First-principles data

[PET-OMAD-S (machine-learned potential)] Ir2NbTaLa [I-4m2, No. 119] (remark: without LO-TO splitting): top zone-centre optical mode = 214 cm⁻¹
[LAK] In6NPSb4 [Pmm2, No. 25] (remark: doubtful: it includes the strain energy of another functional's geometry): ΔH_f = -0.18 eV atom⁻¹
[MACE-MPA-0 (machine-learned potential)] NaRuPb2O6 [R3] (remark: without LO-TO splitting): top zone-centre optical mode = 528 cm⁻¹
[PET-OMat-S (machine-learned potential)] CoMnTiGe [F-43m, No. 216]: bulk modulus B_0 = 197 GPa
[MS-PBEl] MgSe [R3m], -0.8% uniaxial strain along [1-100]: calculated E_g (direct) = 3.476 eV; vs measured: unstrained MgSe (zinc blende, F-43m): band gap 4.05 eV (300 K)
[RPA@r2SCAN] strontium orthogermanate [I4/mmm, No. 139]: ΔH_f = -2.73 eV atom⁻¹
[GGA-PBEsol] MgTaIr2 [P4/mmm]: mean density of states in a window of roughly ±0.2 eV centred on E_F = 0.562 states/eV per atom, average Fermi velocity = 5.852 10⁵ m/s, isotropic shear modulus μ (Hill approximation) = 88.31 GPa, Young's modulus (Voigt–Reuss–Hill average) = 227.1 GPa, elastic stiffness constant C11 = 299.8 GPa, elastic stiffness constant C12 = 122.4 GPa
[HSE06 hybrid DFT] MgCd5S4Se2 [Cm]: V/N = 26.2 Å3/atom
[PET-OMAD-S (machine-learned potential)] HfTaSi [Fmmm, No. 69]: isotropic shear modulus μ (Hill approximation) = 95.27 GPa, Young's modulus (Voigt–Reuss–Hill average) = 238.8 GPa, ν (Hill average) = 0.253, aggregate compressional wave velocity V_P = 4.760 km s⁻¹, v_t (polycrystal) = 2.737 km s⁻¹, θ_D from the mean sound velocity = 352.9 K
[GAM] ordered CuIn0.5Ga0.5Te2 [I-4, No. 82]: V/N = 31.8 Å3/atom
[PBEsol+DMFT] V2Ti [Fd-3m, No. 227]: largest screened d-shell local moment in the paramagnetic phase = 0.427 μB, largest instantaneous d-shell magnetic moment = 1.946 μB, mass enhancement m*/m = 1.330
[GGA-PBEsol] ordered In0.8Al0.2P [I-4m2, No. 119] (remark: doubtful): average high-frequency dielectric constant = 10.76, n_avg (long-wavelength limit, mean over directions) = 3.281
[r2SCAN meta-GGA] Mg2SSe [R-3m], -0.5% biaxial strain in the (0001) plane: a-axis lattice constant = 3.749 angstrom, c-axis length = 18.51 angstrom, density ρ = 3.529 g/cm³, average nearest-neighbor distance = 2.642 angstrom, min. Mg–1NN distance = 2.624 angstrom, largest Mg–ligand distance in the first coordination shell = 2.693 angstrom
[HSE06 hybrid DFT] AgCuSi2N2O2 [Pm, No. 6]: calculated E_g (direct) = 2.506 eV, reciprocal of the direction-averaged inverse hole effective mass = 0.642 m₀
[GGA-PBEsol] SnTi4C2Se [P-6m2, No. 187], at the lattice parameters of Zr4SnC2Se: mean density of states in a window of roughly ±0.2 eV centred on E_F = 0.543 states/eV per atom
[PET-OMat-S+D3(BJ) (machine-learned potential)] InCl2Br [C2/m, No. 12], +3% shear, axes [010] and [001] (remark: without LO-TO splitting): top zone-centre optical mode = 269 cm⁻¹